e + PClBr2 → Cl + PBr2+ + 2e (dissociative ionization, gas phase)
functional: CCSD(T)//ωB97X-D3(BJ)
remark: not checked against measurements
thermochemical reaction threshold ΔE(0 K): 11.56 eV

Si–F bond cleavage on electron attachment to gas-phase SiF giving F⁻ and neutral Si
functional: ωB97M-V//ωB97X-D3(BJ)
remark: not checked against measurements
thermochemical reaction threshold ΔE(0 K): 2.80 eV

gas-phase dissociative electron attachment e⁻ + GeMe2I2 → GeMeI2 + CH3⁻
functional: r2SCAN-D4//ωB97X-D3(BJ)
remark: not checked against measurements
thermochemical reaction threshold ΔE(0 K): 3.01 eV

gas-phase ion-pair formation e⁻ + SeMe(CF3) → SeMe⁺ + CF3⁻ + e⁻
functional: ωB97M-V//ωB97X-D3(BJ)
remark: not checked against measurements
thermochemical reaction threshold ΔE(0 K): 9.79 eV

the gas-phase dissociative electron attachment e⁻ + Rh(O2CH)2 → Rh(O2CH)⁻ + O2CH
functional: CCSD(T)//ωB97X-D3(BJ)
remark: not checked against measurements; a ground state's spin is unsure
thermochemical reaction threshold ΔE(0 K): 3.13 eV

Cl⁺ fragment ion production via e⁻ + GeCl2(OH)2 → GeCl(OH)2 + Cl⁺ + 2e⁻ in the gas phase
functional: B2GP-PLYP-D3(BJ)//ωB97X-D3(BJ)
remark: not checked against measurements
thermochemical reaction threshold ΔE(0 K): 16.84 eV

gas-phase dissociative ionization e⁻ + Hf(MeCp)Me → Hf(MeCp)⁺ + CH3 + 2 e⁻
functional: r2SCAN-D4//ωB97X-D3(BJ)
remark: not checked against measurements; a ground state's spin is unsure
thermochemical reaction threshold ΔE(0 K): 8.77 eV

gas-phase ion-pair process e⁻ + CoCl(OH) → CoCl⁺ + OH⁻ + e⁻
functional: B2GP-PLYP-D3(BJ)//ωB97X-D3(BJ)
remark: not checked against measurements
thermochemical reaction threshold ΔE(0 K): 11.05 eV

gas-phase dissociative electron attachment e⁻ + SiEtF → SiF + C2H5⁻
functional: B2GP-PLYP-D3(BJ)//ωB97X-D3(BJ)
remark: not checked against measurements
thermochemical reaction threshold ΔE(0 K): 3.28 eV

ion-pair production in the gas phase (e + ZrCl3(NH2) → ZrCl2(NH2)⁺ + Cl⁻ + e)
functional: B2GP-PLYP-D3(BJ)//ωB97X-D3(BJ)
remark: not checked against measurements
thermochemical reaction threshold ΔE(0 K): 8.61 eV

dissociative attachment of a free electron to ReOBr (gas phase, products ReO⁻ and Br)
functional: r2SCAN-D4//ωB97X-D3(BJ)
remark: not checked against measurements
thermochemical reaction threshold ΔE(0 K): 2.85 eV

the gas-phase dissociative ionization e⁻ + GaMe2(NiPr2) → GaMe2⁺ + NiPr2 + 2 e⁻
functional: r2SCAN-D4//ωB97X-D3(BJ)
remark: not checked against measurements
thermochemical reaction threshold ΔE(0 K): 9.09 eV

the gas-phase ion-pair formation e⁻ + InMe(OH) → In(OH)⁺ + CH3⁻ + e⁻
functional: CCSD(T)//ωB97X-D3(BJ)
remark: not checked against measurements
thermochemical reaction threshold ΔE(0 K): 9.70 eV

gas-phase electron-impact dissociative ionization Al(OH)2 + e⁻ → OH⁺ + Al(OH) + 2e⁻
functional: B2GP-PLYP-D3(BJ)//ωB97X-D3(BJ)
remark: not checked against measurements
thermochemical reaction threshold ΔE(0 K): 16.32 eV

gas-phase dissociative ionization e⁻ + ZnMe(SiH3) → Zn(SiH3) + CH3⁺ + 2 e⁻
functional: B2GP-PLYP-D3(BJ)//ωB97X-D3(BJ)
remark: not checked against measurements
thermochemical reaction threshold ΔE(0 K): 12.72 eV

gas-phase dissociative ionization e⁻ + Hf(OMe)4(OH2) → Hf(OMe)3(OH2) + OCH3⁺ (rearranged) + 2 e⁻
functional: r2SCAN-D4//ωB97X-D3(BJ)
remark: not checked against measurements
thermochemical reaction threshold ΔE(0 K): 12.36 eV